Computed values

1. (001)-oriented alpha-silver vanadium trioxide surface, 10.6 Å film: DFT-r2SCAN ionization energy 7.09 eV
2. HgZn2SSe2 in Imm2, (010) surface, 4.0 Å film: DFT-HSE06 ionization energy 5.94 eV